Calculations on Sr2Pd12Ga7 in P-6 with r2SCAN meta-GGA yield an elastic shear modulus of 32 GPa and an elastic modulus (E) of 88 GPa.
With r2SCAN meta-GGA, we obtain for CoAl₆Si₂ in #189 a B_0 of 104 GPa.
Calculations on CsCuZrSe₃ in #63 with r2SCAN meta-GGA yield a net magnetic moment μ of 0.00 μB per atom.
Calculations on the NaV₂O₄(010) surface in #59 with r2SCAN+U yield an adsorption energy of atomic hydrogen on a surface anion of -0.06 eV.
With r2SCAN+rVV10, we obtain for the TaNi₅(100) surface in #12 (spin-paired calculation) a surface energy σ of 2.97 J m⁻².
With r2SCAN+rVV10, we obtain for CsAcHgTe3 in Cmcm a formation energy per atom of -1.27 eV/atom.
Calculations on a neutral nitrogen vacancy in NaSi₂N₃ in #36 (nitrogen-rich environment) with r2SCAN meta-GGA yield a formation energy E_f of 5.22 eV.
With r2SCAN meta-GGA, we obtain for CaPdSb in #62 an elastic shear modulus of 35 GPa and an elastic modulus (E) of 91 GPa.
Calculations on the Fe₂Ge₃O₈(111) surface in #12 with r2SCAN meta-GGA yield a surface energy σ of 0.88 J m⁻².
With r2SCAN meta-GGA, we obtain for Cr₃GaC₂ in #194 (spin-paired calculation) a calculated band gap E_g of 0.00 eV.
Calculations on Ag₁₆Zn₈HfSi₇O₃₂ in #1 with r2SCANh yield a formation energy per atom of -1.64 eV/atom.
With r2SCAN meta-GGA, we obtain for Sr20Ta8O39 in P1 a D_calc of 6.32 g/cm3, an energy above the lowest-energy combination of other phases of 27 meV/atom, an atomization energy per atom of 6.33 eV/atom and a N(E_F) of 0.07 per eV per atom.
Calculations on Fe3CoGa in R-3m with r2SCAN+rVV10 yield a formation energy per atom of -0.12 eV/atom.
Calculations on the cubic Laves phase HoRh₂(211) surface with r2SCAN meta-GGA yield a surface energy σ of 2.00 J m⁻².
Calculations on the (211) surface of GdTe2 in P4/nmm with r2SCAN meta-GGA yield a surface energy σ of 0.41 J m⁻².
Calculations on Bi₂TiO₅ in #36 with HSE06 hybrid DFT yield a calculated minimum direct band gap of 3.88 eV and a calculated electronic band gap E_g with SOC included of 3.60 eV.
With r2SCAN meta-GGA, we obtain for DyCu₂Si₂ in #139 an atomic volume of 15.5 Å^3/atom.
Calculations on Ni₃PdSi₄ in #11 with r2SCAN meta-GGA yield a formation energy per atom of -0.46 eV/atom.
Calculations on rock-salt vanadium monohydride in #225 with r2SCAN meta-GGA yield a net magnetic moment μ of 0.07 μB per atom.
Calculations on Nb₂Ga₃Al₃ in #115 with r2SCAN meta-GGA yield an atomic volume of 15.6 Å^3/atom.
Calculations on luzonite-type InGa₃P₄ in #215 with DD-RSH-CAM with spin-orbit coupling yield a calculated excess of the smallest direct bandgap over the fundamental bandgap at the DD-RSH-CAM level of 0.00 eV.
With r2SCAN meta-GGA, we obtain for the G-phase Hf₆Co₇Al₁₆(111) surface (spin-paired calculation) a surface energy σ of 2.09 J m⁻².
With HSE06+D3, we obtain for Sb₁₀Se₃ in #166 a formation energy per atom of -0.09 eV/atom.
Calculations on In₇Ga₈Al₁₆MoO₄₈ in #5 with r2SCAN meta-GGA (remark: the magnetic order is undecided) yield a net magnetic moment μ of 0.04 μB per atom.